Calculated properties

OsCrKO$_6$(11$\bar{2}$0) surface (P312, No. 149), 5.1 Å slab | LDA (remark: not the ground state) | ionization potential: 5.74 eV
KAsF6 (C2/m), (010) surface, 11.5 Å film | HISS | ionization potential: 12.29 eV
Al2Ge2O7 (P21/c), (010) surface, 9.6 Å film | HSE06 | ionization potential: 8.95 eV
Ba$_2$OHI(100) surface (C2/m, No. 12), 12.2 Å slab | HSE06 | ionization potential: 5.33 eV
SnNaF$_2$Br(010) surface (P2$_1$/m, No. 11), 8.1 Å slab | LDA | ionization potential: 5.88 eV
YClBr$_2$ (C2/m, No. 12), two-dimensional crystal, 2 layers thick | HISS | ionization potential: 8.85 eV
RuSr$_2$H$_6$(111) surface (Fm$\bar{3}$m, No. 225), 13.0 Å slab | rVV10 | ionization potential: 3.42 eV
Rb2HOCl (P21/m), (010) surface, 6.6 Å film | HSE12s | ionization potential: 5.49 eV
Zn$_4$CdMgO$_6$, (100) thin film, film thickness ca. 13 Å, Miller indices {001} referred to the underlying tetragonal lattice | HSE06 | ionization potential: 6.20 eV
SnHfSSe$_3$, neutral $\mathrm{V_{Se}}$ defect (site 2 of 3) in a sheet, supercell size: 24 atoms | r2SCAN | ionization potential: 6.06 eV
ordered Mg$_{0.4}$Zn$_{0.6}$S$_{0.2}$Te$_{0.8}$(11$\bar{2}$0) surface (R3m, No. 160), 4.3 Å slab | LDA | ionization potential: 5.68 eV
RaSnF6 (R-3), (11-20) slab, d_slab = 3.8 Å | PBEsol | ionization potential: 8.94 eV
ordered Mg$_{0.5}$Hg$_{0.5}$S(010) surface (Pna2$_1$, No. 33), 12.2 Å slab | HSE12s | ionization potential: 6.80 eV
Ga2AlSb3 (P63mc), (10-10) surface, 11.2 Å film | HISS+SOC | ionization potential: 5.04 eV
HgBr2 (P-3m1), sheet, 4 layers | LDA | ionization potential: 7.12 eV
ordered Hf$_{0.6}$Ti$_{0.4}$SSe (Cm, No. 8), two-dimensional crystal, 1 monolayer | r2SCAN | ionization potential: 5.87 eV
Mg$_2$C$_3$(100) surface (Pnnm, No. 58), 10.5 Å slab | LDA | ionization potential: 4.69 eV
PbCdSn2S4 (Pm), sheet, 1 layer | r2SCAN+rVV10 (remark: doubtful) | ionization potential: 3.51 eV
RhLiRb$_2$Br$_6$(11$\bar{2}$0) surface (P$\bar{3}$m1, No. 164), 10.9 Å slab | HSE06 | ionization potential: 6.80 eV
LuFrS$_2$(11$\bar{2}$0) surface (R$\bar{3}$m, No. 166), 4.0 Å slab | mTASK | ionization potential: 5.08 eV
beta-CdAg$_2$I$_4$(101) surface (I$\bar{4}$2m, No. 121), 22.7 Å slab | HSE06 | ionization potential: 6.78 eV
BaCu2HfSe4 (I222), (001) surface, 4.2 Å film | HISS | ionization potential: 6.32 eV
ZrSnBr$_6$ (C2/m, No. 12), two-dimensional crystal, 1 monolayer | rVV10 | ionization potential: 6.47 eV
ordered Sn$_{0.25}$Ge$_{0.75}$(100) surface (P2/m, No. 10), slab thickness 13.6 Å, H-passivated | HSE06 (remark: doubtful: this k-mesh is coarse for a metal) | ionization potential: 4.57 eV